Calculated properties

MgMn2Au2Sn [Imm2] | r2SCAN meta-GGA (remark: not the ground state; doubtful: two programs disagree under PBEsol) | E_mix (ref. MgMn4Sn and MgAu4Sn, both F-43m): -341.8 meV/atom
rhombohedral MgMn3AuSn [R3m] | DFT (PBEsol) (remark: not the ground state; doubtful: the cell and its end members may not have kept one structure) | E_mix (ref. MgMn4Sn and MgAu4Sn, both F-43m): 111.6 meV/atom